CdTiSO6 [P312] / GGA-PBEsol / C33 160.3 GPa / C44 33.75 GPa / Poisson's ratio νH in the Hill approximation 0.334 / aggregate compressional wave velocity VP 6.565 km/s / transverse elastic wave velocity in the polycrystal 3.280 km/s / Debye temperature derived from elastic moduli 496.4 K